We ran r²SCAN on YScGa in P-62m and found that its mean Bader charge (Y) is 1.42 e, its mean Bader charge (Sc) is 1.20 e and its mean Bader charge (Ga) is -2.62 e. When RhAuZn6 in Fmmm is calculated with r²SCAN, the mean Bader charge (Rh) is -0.61 e, the mean Bader charge (Au) is -0.76 e and the mean Bader charge (Zn) is 0.23 e. When Mn3Rh4Ga in I4/mmm is calculated with r²SCAN, the mean Bader charge (Mn) is 0.84 e, the mean Bader charge (Rh) is -0.77 e and the mean Bader charge (Ga) is 0.54 e. When K5NaCe2(SO4)6 in C2/m is calculated with r2SCAN+U, the mean Bader charge (K) is 0.90 e, the mean Bader charge (Na) is 0.91 e, the mean Bader charge (Ce) is 2.31 e, the mean Bader charge (S) is 4.07 e and the mean Bader charge (O) is -1.44 e.